Computed values

* ordered ZnSe0.5Te0.5 (No. 187): PW91 DOS near EF (about ±0.2 eV) 0.229 states/eV per atom, Fermi-surface average of vF 5.003 10⁵ m/s
* hafnium niobium molybdenum nitride (HfNb2MoN4) (No. 10), (001) in-plane biaxial strain of +1%: PBEsol DOS near EF (about ±0.2 eV) 0.288 states/eV per atom, strain-induced change in total energy 4.062 meV per atom, average in-plane stress (tensile positive) 6.201 GPa
* PdTe2 (palladium ditelluride) (No. 164), pressure: 3 GPa: r2SCAN DOS near EF (about ±0.2 eV) 0.452 states/eV per atom
* yttrium copper oxide (Y2CuO4) (No. 139), lattice parameters set to Y2AuO4 values: PBE+U (remark: doubtful) DOS near EF (about ±0.2 eV) 0.120 states/eV per atom